Computed values

perovskite-type BaTiO3 in which sodium replaces 4 of the barium atoms and tantalum replaces 4 of the titanium atoms in 8 formula units, one SQS, cell shape and volume relaxed to zero stress, space group Cc
functional: r2SCAN+rVV10
remark: not checked against measurements
effective coordination number (ECoN) of Na: 10.6
maximum deviation of sodium from its ideal crystallographic position: 0.32 Å
average Ti–ligand bond length: 1.944 Å
shortest nearest-neighbour bond length at Ti sites: 1.783 Å
effective coordination number (ECoN) of Ti: 5.2
maximum deviation of titanium from its ideal crystallographic position: 0.19 Å